Simulation summary

r2SCAN+rVV10 run on N2 Pt1 S2 (space group No. 12) finished: energy above hull = 20 meV/atom, cohesive energy = 4.64 eV/atom, density = 4.81 g/cm³, formation energy with spin-orbit coupling = -0.267 eV/atom